Computed values

Crystal	Space group	System	Method	Remark	Result	experiment
Ca2Zn4SiGe3	Amm2	-	PBEsol	doubtful: it relaxed to a cell whose proportions differ from the given one's by over 8%	calculated E_g 0.00 eV	-
HfMoCN	Pmn2₁	-	PBEsol+DMFT	-	highest long-lived on-site d-electron moment in the paramagnetic (PM) phase 0.235 Bohr magnetons; max. instantaneous d moment 1.754 Bohr magnetons; quasiparticle mass enhancement factor m*/m_b 1.185	-
Mn₂FeB₂	Cmmm	-	r2SCAN	-	formation energy from the elements -0.32 eV per atom	-
C	R-3m	+2.4% shear strain between [1-100] and [0001]	LDA	doubtful: the k-mesh, or the interpolation on it, may be too coarse; without LO-TO splitting	highest optical phonon frequency at Γ 1607 cm⁻¹	unstrained C (diamond, Fd-3m): highest zone-centre phonon = 1332 cm⁻¹ (single crystal, T2g, Raman)
Cs2Li4PSb	Pmm2	-	PBEsol	-	electron effective mass 0.25 mₑ	-
CuGaC₄N₄	P4̄3m	-	PBEsol	without LO-TO splitting	highest optical phonon frequency at Γ 2235 cm⁻¹	-
OsRuP₄	P2/m	-	r2SCANh	-	calculated E_g 1.26 eV	-
VIrPd	P6₃/mmc	-	r2SCAN	-	atomic volume 14.0 Å³/atom	-